According to PBEsol + non-self-consistent spin-orbit coupling on rescaled r2SCAN geometries, a free-standing 0.78 nm thick (111) film of IrAl (space group Pm-3m) (9 atomic layers, both faces Al-terminated, 300 K, current along [1-21]) (remark: not checked against measurements) has a conductance per unit width in the ballistic limit of 5.41 G₀/nm, a conductance per unit cross-section in the ballistic limit of 0.539 ×10¹⁵ S/m², a ratio of ballistic conductance per cross-sectional area to that of the bulk of 1.74 and a (σ/τ)/(σ/τ)_bulk at equal constant τ of 1.46.

According to PBEsol (partly with r2SCAN force constants) + T-matrix and Boltzmann transport, the point defect Fe_{Ga} in monoclinic Ga2O3 (octahedral Ga site, charge +2, 3 unpaired electrons, no free-carrier scattering, 1e20 defects/cm³, axes b < c < a) (remark: the same calculation in r2SCAN missed its lab check on dopants that give free carriers; the defect's scattering is probably a little low; leaves out scattering by the defect's spin or reorientation; the change in the bonds probably reaches beyond the atoms calculated; sensitive to a small gap between the defect's levels) has an a-axis phonon thermal conductivity at 300 K of 11.4 W/m-K, a b-axis lattice thermal conductivity κ_lat at 300 K of 18.3 W/m-K and a phonon thermal conductivity normal to the (001) plane at 300 K of 14.7 W/m-K.

According to HSE06, (H2)_i in a-InZnO (In:Zn = 1:1) (mean over sites beside voids, Fermi level at the conduction band minimum, against H2 gas) (remark: a learned potential made the glass; not checked against measurements) has an energy to form the defect with net charge 0 and H2 intact of 0.29 eV.

According to rev-vdW-DF2//r2SCAN+rVV10, HF adsorbed on the α-quartz SiO2 (0001) surface (9.7 geminal silanols nm⁻²) (coverage 0.70 per nm², intact) (remark: the same calculation in r2SCAN+rVV10 missed its lab check) has an adsorption energy, negative when adsorption is favourable of -0.55 eV.

According to rev-vdW-DF2, a single Mg dopant replacing a host atom 4.6 Å under the Ta(110) surface has a Mg z-coordinate relative to the top atoms of the clean slab (positive towards vacuum) of -4.56 Å, an off-site displacement of Mg of 0.02 Å, a shortest Mg–Ta distance of 2.92 Å, a net Bader charge of Mg of 1.44 e and a Δr_max (host atoms) of 0.09 Å.

According to PBEsol, a single Ag adatom on bare GaN(10-10) (unreacted with the surface) (remark: the same calculation in r2SCAN+rVV10 missed its lab check) has an adatom binding energy Eb, free-atom reference (positive = bound) of 1.55 eV.

At the r2SCAN level, a Ga atom (neighbours O at 1.79, 1.80 and 1.87 Å; nearest metal Zn at 2.87 Å; 1.6 Å from the defect) with the most spin in its sphere at an O vacancy (charge +1; the missing O was bonded to 2 In, 1 Ga and 1 Zn; nearest metals Ga at 1.6 Å, Zn at 2.0 Å, In at 2.1 Å, In at 2.5 Å and Zn at 3.3 Å) in amorphous InGaZnO4 cooled from the melt at 3 K/ps (remark: not checked against measurements; a learned potential made the glass; this method's Ga and In couplings were 30 to 70% too small in two measured radicals; the isotropic part lacks core polarization; this form is never the stable one in HSE06) shows an isotropic ⁶⁹Ga hyperfine interaction A_iso of 542 MHz, a smallest-magnitude ⁶⁹Ga A-tensor principal value of 489 MHz, a ⁶⁹Ga hyperfine coupling Ayy (intermediate-magnitude principal value) of 494 MHz and a ⁶⁹Ga hyperfine tensor eigenvalue of greatest magnitude of 642 MHz.

According to harmonic transition-state theory on optB88-vdW//rev-vdW-DF2, the MoF5(a) + H(a) → MoF4(a) + HF(a) reaction on the Si-terminated (10-11) slab of hexagonal MoSi2 (remark: the same calculation in rev-vdW-DF2 missed its lab check on barriers; the surface itself rearranges) has a common logarithm of the rate constant of the forward reaction in s⁻¹ per site, at 200 °C and unit coverages of -4.6, a common logarithm of the rate constant of the forward reaction in s⁻¹ per site, at 300 °C and unit coverages of -1.4, a common logarithm of the rate constant of the forward reaction in s⁻¹ per site, at 400 °C and unit coverages of 0.9 and a log10 of the reverse rate coefficient in s⁻¹ per surface site at 300 °C, for unit coverages of the reacting species of 5.3.

According to rev-vdW-DF2//r2SCAN+rVV10, NH2/Si(100)-(2×1)-Cl (one Cl bonded to each dimer atom) (coverage 0.85 per nm², reacted: its N on 2 Si, inserted into a surface bond, and in the surface 1 Si-Si bond opened) (remark: not checked against measurements; electrons probably enter the slab's conduction band, so it's sensitive to the cell and method; other products may be lower) has an E_ads for reactive adsorption from the gas phase (negative if exothermic) of -2.57 eV.

At the rev-vdW-DF2 level, C2H2* on Mo(321) shows a d_min(C–Mo), adsorbate C to surface Mo of 2.17 Å, an internal C-H bond length of the adsorbate of 1.10 Å and a C-C bond length of the adsorbed species of 1.43 Å.

At the LAK on r2SCAN geometries level, a Ga atom (neighbours O at 1.83, 1.84, 1.86 and 1.88 Å; nearest metal In at 2.99 Å; 5.71 Å from the defect) at interstitial H (charge 0; as a hydroxyl; nearest metals Ga at 2.4 Å, Ga at 2.6 Å, In at 2.7 Å, In at 2.8 Å and Ga at 2.8 Å) in In-Ga-O in the amorphous phase (In:Ga at. ratio 1:1) (remark: a learned potential made the glass; this form is never the stable one in HSE06) shows a s-orbital spin population in the atom's PAW sphere of 0.002 electrons, a p component of the local spin magnetization in the PAW sphere of 0.003 electrons and a local d spin magnetization in the PAW sphere of 0.001 electrons.

According to DLPNO-CCSD(T)/CBS//B3LYP-D4 plus ωB97M-V/SMD solvation, the transformation of HF plus SiH2(OH)(SbH2) into SiH2F(OH) plus SbH3 under aqueous conditions (undissociated molecules at 1 mol/L in pure water, no explicit solvent) (remark: checked against only a few measurements; the continuum hydrates HF too weakly) has a reaction Gibbs energy ΔrG at 25 °C of -115.3 kJ mol⁻¹.